At the PET-MAD, by classical dynamics level, KHgF3 [Pnma] (element: F, temperature: 800, vacancies: 0) shows an E_a for F diffusion (perfect crystal, uMLIP-MD) of 0.75 eV.